DFT results

the gas-phase dissociative electron attachment e⁻ + TiF → Ti + F⁻ by CCSD(T)//ωB97X-D3(BJ) (remark: not checked against measurements; a ground state's spin is unsure) => thermochemical threshold at 0 K 2.36 eV
the gas-phase ion-pair formation e⁻ + MoBr2(CO) → MoBr(CO)⁺ + Br⁻ + e⁻ by PBE0-D3(BJ)//ωB97X-D3(BJ) (remark: not checked against measurements) => thermochemical threshold at 0 K 7.73 eV
gas-phase dissociative ionization e⁻ + MoO2Cl2(NHMe2) → MoOCl2(NHMe2)⁺ + O + 2 e⁻ by r²SCAN-D4//ωB97X-D3(BJ) (remark: not checked against measurements) => thermochemical threshold at 0 K 12.95 eV
negative-ion formation pathway Ga(NH2) + e⁻ → NH2⁻ + Ga in the gas phase by ωB97M-V//ωB97X-D3(BJ) (remark: not checked against measurements) => thermochemical threshold at 0 K 2.99 eV
gas-phase dissociative electron attachment e⁻ + InMe(SiH3) → In(SiH3)⁻ + CH3 by ωB97M-V//ωB97X-D3(BJ) (remark: not checked against measurements) => thermochemical threshold at 0 K 0.57 eV
the gas-phase dissociative ionization e⁻ + GaCl(NMe2) → GaCl + NMe2⁺ + 2 e⁻ by r²SCAN-D4//ωB97X-D3(BJ) (remark: not checked against measurements; a ground state's spin is unsure; the ion is taken intact, though it has a lower isomer) => thermochemical threshold at 0 K 9.45 eV
NCO⁺ + SiCl + 2e⁻ fragmentation channel of gas-phase SiCl(NCO) under electron impact by PBE0-D3(BJ)//ωB97X-D3(BJ) (remark: not checked against measurements) => thermochemical threshold at 0 K 16.39 eV
gas-phase dissociative electron attachment e⁻ + GeMe3(CH2tBu) → GeMe3 + CH2tBu⁻ by PBE0-D3(BJ)//ωB97X-D3(BJ) (remark: not checked against measurements) => thermochemical threshold at 0 K 3.21 eV
gas-phase dissociative ionization e⁻ + SiMe2Cl2 → SiMe2Cl⁺ + Cl + 2 e⁻ by ωB97M-V//ωB97X-D3(BJ) (remark: not checked against measurements) => thermochemical threshold at 0 K 11.59 eV
O-loss channel forming SiH2⁻ in DEA to gaseous Si(O)H2 by B2GP-PLYP-D3(BJ)//ωB97X-D3(BJ) (remark: not checked against measurements) => thermochemical threshold at 0 K 5.28 eV
F-loss channel forming RuHF2⁻ in DEA to gaseous RuHF3 by B2GP-PLYP-D3(BJ)//ωB97X-D3(BJ) (remark: not checked against measurements; a ground state's spin is unsure) => thermochemical threshold at 0 K 1.17 eV
gas-phase dissociative ionization e⁻ + TiEtCl → TiEt⁺ (rearranged) + Cl + 2 e⁻ by PBE0-D3(BJ)//ωB97X-D3(BJ) (remark: not checked against measurements) => thermochemical threshold at 0 K 10.97 eV
electron-induced loss of a singly charged chlorine cation from gas-phase WH2Cl4 leaving neutral WH2Cl3 and 2 free electrons by r²SCAN-D4//ωB97X-D3(BJ) (remark: not checked against measurements; a structure keeps a stray imaginary mode) => thermochemical threshold at 0 K 15.94 eV
gas-phase dissociative ionization e⁻ + BH2(NHMe) → BH(NHMe)⁺ + H + 2 e⁻ by PBE0-D3(BJ)//ωB97X-D3(BJ) (remark: not checked against measurements) => thermochemical threshold at 0 K 11.09 eV
reaction C2H5Br(g) + e⁻ → CH2Br⁺(g) + CH3(g) + 2e⁻, parent molecule: bromoethane by ωB97M-V//ωB97X-D3(BJ) => thermochemical threshold at 0 K 12.40 eV
gas-phase dissociative electron attachment e⁻ + MgEtCl → MgEt⁻ + Cl by PBE0-D3(BJ)//ωB97X-D3(BJ) (remark: not checked against measurements) => thermochemical threshold at 0 K 3.93 eV
the gas-phase dissociative ionization e⁻ + Si(nPr)F3 → SiF3⁺ + nPr + 2 e⁻ by r²SCAN-D4//ωB97X-D3(BJ) (remark: not checked against measurements) => thermochemical threshold at 0 K 13.11 eV
the gas-phase dissociative ionization e⁻ + SCl3 → SCl2 + Cl⁺ + 2 e⁻ by B2GP-PLYP-D3(BJ)//ωB97X-D3(BJ) (remark: not checked against measurements) => thermochemical threshold at 0 K 13.59 eV
electron-induced loss of a singly charged chlorine cation from gas-phase HfClBr3 leaving neutral HfBr3 and 2 free electrons by CCSD(T)//ωB97X-D3(BJ) (remark: not checked against measurements) => thermochemical threshold at 0 K 18.09 eV
gas-phase dissociative ionization e⁻ + MoCl2(NMe2) → MoCl2 + NMe2⁺ + 2 e⁻ by ωB97M-V//ωB97X-D3(BJ) (remark: not checked against measurements; a ground state's spin is unsure; the ion is taken intact, though it has a lower isomer) => thermochemical threshold at 0 K 12.14 eV
gas-phase dissociative ionization e⁻ + MeOH → CH2OH⁺ + H + 2 e⁻, parent molecule: methanol by r²SCAN-D4//ωB97X-D3(BJ) => thermochemical threshold at 0 K 11.59 eV
the gas-phase dissociative electron attachment e⁻ + OsO3F2 → OsO2F2⁻ + O by ωB97M-V//ωB97X-D3(BJ) (remark: not checked against measurements; far from the other functionals) => thermochemical threshold at 0 K 0.00 eV
gas-phase dissociative ionization e⁻ + In(CH2SiMe3)Cl2 → InCl2 + CH2SiMe3⁺ (rearranged) + 2 e⁻ by PBE0-D3(BJ)//ωB97X-D3(BJ) (remark: not checked against measurements) => thermochemical threshold at 0 K 9.05 eV
gas-phase dissociative electron attachment e⁻ + iPrOH → (CH3)2COH + H⁻, parent molecule: isopropanol by PBE0-D3(BJ)//ωB97X-D3(BJ) (remark: not checked against measurements) => thermochemical threshold at 0 K 3.16 eV